{"formula": "NaBaCdBi", "sg": "#216", "xc": "DFT (r2SCAN)", "electron band mass [m_e]": 0.17}
{"formula": "BaHfAs₂O₈", "sg": "#164", "case": "using the BaHfP₂O₈ cell parameters", "xc": "LMBJ", "remark": "doubtful", "electron band mass [m_e]": 0.79}
{"formula": "C₄H₈N₃O₄As", "sg": "#1", "xc": "TASK", "remark": "doubtful", "electron band mass [m_e]": 6.38}
{"formula": "C₈H₇BrSe₂", "sg": "#2", "xc": "TASK", "electron band mass [m_e]": 2.98}
{"formula": "Hf2ZrSiO8", "sg": "P-42m", "case": "on the lattice of Hf2ZrTiO8", "xc": "DFT (LDA)", "electron band mass [m_e]": 2.27}
{"formula": "WPbO4", "sg": "P213", "xc": "optB86b-vdW", "electron band mass [m_e]": 3.20}
{"formula": "stibnite Sb2S3", "sg": "Pnma", "case": "+1.5% uniaxial strain along [001]", "xc": "rev-vdW-DF2", "electron band mass [m_e]": 0.44}
{"formula": "gamma-Si3N4", "sg": "Fd-3m", "case": "+1.6% uniaxial strain along [110], other dimensions held", "xc": "hybrid DFT (HSE06)", "electron band mass [m_e]": 0.37, "lab value": "Si3N4 (amorphous): electron mass = 0.5 m_e (film, approximate value)"}
{"formula": "InSeI", "sg": "P3m1", "case": "on the lattice of InSeBr", "xc": "MS2", "electron band mass [m_e]": 0.37}
{"formula": "SrGe₅Te₆", "sg": "#12", "case": "using the SrSn₅Te₆ cell parameters", "xc": "hybrid DFT (HSE06)", "electron band mass [m_e]": 0.21}
{"formula": "Sb₄SSe₃Te₂", "sg": "#160", "xc": "rev-vdW-DF2", "remark": "doubtful: the gap is so narrow that the bands may be inverted", "electron band mass [m_e]": 0.47}
{"formula": "RbYBiH", "sg": "#160", "xc": "hybrid DFT (HSE06)", "remark": "doubtful", "electron band mass [m_e]": 1.48}
{"formula": "C₂H₆Cl₅SeTa", "sg": "#36", "case": "(001)-plane biaxial strain: +2%", "xc": "r2SCAN+D3(BJ)", "remark": "doubtful", "electron band mass [m_e]": 5.38}
{"formula": "Ga₄PAsSb₂", "sg": "#121", "xc": "DFT-PBEsol", "remark": "doubtful: the gap is so narrow that the bands may be inverted", "electron band mass [m_e]": 0.02}
{"formula": "diyttrium triselenide", "sg": "#206", "xc": "DFT (r2SCAN)", "electron band mass [m_e]": 0.58}
{"formula": "GeSiO₄", "sg": "#113", "case": "(001)-plane biaxial strain: +0.8%", "xc": "AM05", "electron band mass [m_e]": 0.36}
{"formula": "AlGaPbBr6", "sg": "R3", "case": "+0.5% uniaxial strain along [11-20]", "xc": "r2SCAN+D3(BJ)", "remark": "doubtful: the result may have an error that comes from the set-up or the analysis", "electron band mass [m_e]": 1.96}
{"formula": "Ba₃SrGe₂O₆", "sg": "#164", "case": "(10-10)-plane biaxial strain: -2%", "xc": "rSCAN", "remark": "doubtful", "electron band mass [m_e]": 1.24}
{"formula": "osmium tetraoxide", "sg": "#121", "xc": "r2SCAN+D3(BJ)", "electron band mass [m_e]": 1.88}
{"formula": "C₆H₄BrN₃", "sg": "#43", "xc": "r2SCAN+D3(BJ)", "remark": "doubtful", "electron band mass [m_e]": 1.45}
{"formula": "NaGaSTe", "sg": "Ima2", "case": "at 4.5 GPa", "xc": "hybrid DFT (HSE06)", "electron band mass [m_e]": 0.29}
{"formula": "Zn4SeSTe2", "sg": "I-4", "xc": "DFT (r2SCAN)", "electron band mass [m_e]": 0.13}
{"formula": "zirconium(IV) silicate", "sg": "#65", "xc": "WC", "electron band mass [m_e]": 0.57}
{"formula": "C₁₃H₆S₁₂", "sg": "#2", "xc": "rVV10", "electron band mass [m_e]": 2.15}